Calculated properties

Compound & Case & Theory & Remark & Result \\
\hline
dried amorphous SiO2, with strained, exposed Si and 1.4 free OH per nm² & C atom (bonded to 2 H, C and P) of intact adsorbed BuPO3H2, coverage 0.69 per nm² & PBEsol ΔSCF on r2SCAN+rVV10 geometries & its lab check passed, but had no case like this; one small patch, and a learned potential made the glass; the surface is metastable, as it has a lower form; at best metastable, as a reacted form is lower & BE(C 1s) relative to E$_{vac}$ of the surface prior to adsorption (single-line experimental calibration) 291.89 eV \\
hydroxylated ($\bar{1}$11) face of monoclinic-phase HfO$_{2}$ bearing 2.3 terminal and 2.3 bridging OH groups per square nanometer & C atom (in C9H24HfN3; bonded to 3 H and C; one of 3 alike) of the adsorbed product of the step O-H* + Hf(NEtMe)4 → O-Hf(NEtMe)3* + HNEtMe, coverage 0.76 per nm² & HSE06 ΔSCF on r2SCAN+rVV10 geometries & its lab check passed, but had no case like this; the product may have lower forms & BE(C 1s) relative to E$_{vac}$ of the surface prior to adsorption (single-line experimental calibration) 289.99 eV \\
clean Rh(111) surface & C atom (in C2H6NSi; bonded to 3 H and N; one of 2 alike) of reacted SiH3(NMe2) (split into C2H6NSi (on Rh) and 3 × H (on Rh)), coverage 1.01 per nm² & PBEsol ΔSCF on r2SCAN+rVV10 geometries & its lab check passed, but had no case like this; other products may be lower; the hole is probably overscreened in this small cell; a charge-transfer final state, so the main line may lie higher & C 1s binding energy (referenced to the Fermi level, calibrated to one measured line) 285.73 eV \\
Mo(110) surface with a 1/2 ML (2×1) oxygen overlayer in threefold sites & C atom (in C9H17HfN2; bonded to H, 2 C and Hf; one of 5 alike) of reacted HfCp(NMe2)3 (split into C9H17HfN2 (on Mo and O) and C2H6N (on Mo)), coverage 0.89 per nm² & PBEsol ΔSCF on r2SCAN+rVV10 geometries & its lab check passed, but had no case like this; other products may be lower & C 1s binding energy (referenced to the Fermi level, calibrated to one measured line) 284.82 eV \\